Simulation summary

[LAK on r²SCAN geometries] amorphous gallium zinc oxide with an atomic Ga:Zn ratio of 2:1, O atom (bonded to 2 Ga and 2 Zn at 1.85 to 2.24 Å), defect-free, melt-quenched sample 5 (remark: such values missed their lab check; a learned potential made the glass): ¹⁷O quadrupolar coupling constant C_Q = 2.56 MHz
[RPBE on rescaled r²SCAN geometries] CuZn (space group Pm-3m), cleavage on the (100) plane, cleavage between adjacent Zn and Cu planes spaced 1.46 Å apart (remark: not checked against measurements): relaxed work of separation W_sep in the 1×1 surface cell (both surfaces combined) = 2.30 J/m², ideal work of separation W_sep to create two unrelaxed surfaces = 2.35 J/m², ideal cleavage strength (rigid separation, estimated at the opening where the r2SCAN stress peaks) = 14.0 GPa
[r²SCAN+rVV10//rev-vdW-DF2] H2* → 2 H* on Cp-precovered Ir(111) (1.2 Cp/nm²), supercell area of 1.61 nm² (remark: the same calculation in rev-vdW-DF2 missed its lab check on clean surfaces' barriers; the saddle is mainly another motion than the bond's breaking): activation barrier relative to the adsorbed reactant = 0.11 eV, transition-state energy relative to the separately adsorbed products = 1.18 eV, TS energy vs. gas-phase reactant = 0.02 eV
[DD-r²SCAN] beta-Ga2O3, carbon-vacancy pair (C(O)–V(O)), at O sites with 3 Ga neighbors (average 1.91 Å) and 4 Ga neighbors (average 2.01 Å), spin moment 0 μB in the +2 charge state and 1 μB in the +1 charge state, with the +2 charge state in a metastable structure (remark: one charge is never the lowest (negative U); the host also self-traps holes; such barriers missed their lab check, and real ones can be far lower): ΔEb for hole capture, q = +1 (classical, from potential energy curves along the configuration coordinate) = 0.55 eV, ΔEb for h⁺ capture (Marcus), initial charge state +1 = 0.49 eV
[HSE06 on r²SCAN geometries] amorphous InGaZnO4 of low density (4.75 g/cm³), O atom (bonded to 1 Ga and 2 Zn; 3.23 Å from the defect) at an O vacancy (charge +2; the missing O was bonded to 2 Ga and 2 Zn; nearest metals Ga at 1.7 Å, Zn at 2.1 Å, Ga at 2.5 Å, Zn at 2.7 Å and Ga at 3.1 Å) (remark: such values missed their lab check; a learned potential made the glass; includes a lasting rearrangement of the glass): ¹⁷O quadrupolar coupling constant C_Q = 5.46 MHz
[r2SCAN] Hf (space group P63/mmc), tensile axis ∥ [2-1-10], all other σij = 0: volume strain εV in tension at ε = 1% = 0.5 %, volume strain εV in tension at ε = 2.5% = 1.1 %, volume strain εV in tension at ε = 5% = 2.0 %, volume strain εV in tension at ε = 6.2% = 2.2 %, volume strain εV in tension at ε = 6.9% = 2.3 %, volume strain εV in tension at ε = 7.5% = 2.2 %
[HSE06] cubic Y2O3 (space group Ia-3), fluorine-zirconium pair (F(O)–Zr(Y)), charge -1, spin 1/2, on the Y site with 6 O at a mean 2.28 Å, about C1 symmetry, nucleus: Y with 6 O at 2.23 to 2.36 Å, 3.76 Å from the atom with the most spin (remark: hardly checked against measurements for such a metal; the orbital term is left out, and may be large; the isotropic part lacks core polarization): ⁸⁹Y HFC principal value (smallest in magnitude) = -14.8 MHz, intermediate-magnitude principal component of A(⁸⁹Y) = -15.7 MHz, ⁸⁹Y principal hyperfine coupling constant (largest in magnitude) = -22.7 MHz
[r2SCAN] Si-I, sulfur-fluorine pair (S(Si)–F(i)), charge 0, C1 but nearly Cs symmetry, atom: the defect's F, with 1 Si as neighbours (remark: a nearby empty level may soften the modes too much): largest principal self-force constant with all other atoms frozen = 31.8 eV/Å², on-site force constant along the intermediate principal axis (all other atoms fixed) = 1.13 eV/Å², minimum principal value of the onsite force-constant tensor Φii (all other atoms clamped) = 0.85 eV/Å²